We ran DFT-PBEsol on FeCo<sub>2</sub>Te<sub>4</sub> (C2/m, No. 12) and found that its average distance from the Co site to its 7 nearest neighbors is 2.571 Å.